Simulation summary

We ran DFT (r2SCAN) on a Ga atom (bonded to 4 O; 2.83 Å from the defect) at interstitial H (charge -1; as H on metal; nearest metals In at 1.8 Å, Ga at 1.9 Å, Ga at 2.5 Å, Ga at 2.8 Å and In at 3.8 Å) in amorphous InGaZnO4 (cooled at 3 K/ps) (remark: not checked against measurements; a learned potential made the glass; usually not the lowest form at this charge; includes a lasting rearrangement of the glass; without the cell's charged background, about 0.2 eV higher per unit of positive charge; with the core hole its sign may differ) and found that its Ga 1s BE shift (initial state only) vs. mean Ga BE of the defect-free film is 0.50 eV and its change in the atom's initial-state Ga 1s binding energy on introducing the defect is -0.14 eV.
When C$_2$H$_6$ adsorbed on α-cristobalite SiO$_2$(101) with 2.4 × 10¹⁴ OSiMe3 and 2.4 × 10¹⁴ OH per cm² (molecular adsorbate, areal density 0.61 nm⁻²) is calculated with HSE06-D3//r²SCAN+rVV10 (remark: not checked against measurements; one of several forms of this termination), the adsorption energy (negative if bound) is -0.32 eV.